YF<sub>3</sub>(010) surface, reaction YH* + F* + SiH4(g) → YH2* + SiH3F(g) at a top Y atom (originally bonded to 8 F), 1.66 nm² slab cell by HSE06-D3(BJ)//r²SCAN+rVV10 (remark: not checked against measurements) -> reaction energy of the ligand's uptake 1.07 eV
fluorinated w-ZnO(10-10) (11.9 F/nm²), reaction Zn(CH3)* + F* + Al(CH3)3(g) → Zn(CH3)2* + AlF(CH3)2(g) at a top Zn atom (originally bonded to 4 F and 1 O), 1.34 nm² slab cell by ωB97M-V//r²SCAN+rVV10 (remark: not checked against measurements; a state may be metastable; the surface is metastable, as it has a lower form) -> reaction energy of the ligand's uptake -0.24 eV
β-ZrF<sub>4</sub>(100) surface, reaction Zr* + F* + HBr(g) → ZrBr* + HF(g) at a top Zr atom (originally bonded to 6 F), 1.54 nm² slab cell by r²SCAN+rVV10 (remark: not checked against measurements) -> reaction energy of the ligand's uptake 0.24 eV
α-PdCl2(110), reaction Pd* + TMEDA(g) → Pd(TMEDA)* (TMEDA = tetramethylethylenediamine) at a top Pd atom (originally bonded to 4 Cl), 1.55 nm² cell by rev-vdW-DF2//r²SCAN+rVV10 (remark: not checked against measurements) -> reaction energy of the ligand's uptake -1.44 eV